First-principles data

compound  case  theory  remark  free energy of activation ΔG_act (25 °C, max. rise from reactants or any prior minimum) [kJ/mol]  log10 of the Eyring rate constant per bond (s⁻¹) at 25 °C and 1 M etchant
rupture of the Si–Cl bond of the post-halogen-etch silicon model cluster Si(SiH3)3–Cl by NH3(aq)  3 further explicit waters, etchant at 1 mol/L, associative path  DLPNO-CCSD(T)/CBS//B3LYP-D4 plus ωB97M-V/SMD solvation  this method missed its lab check; rough, as its top isn't a saddle  54.7  3.2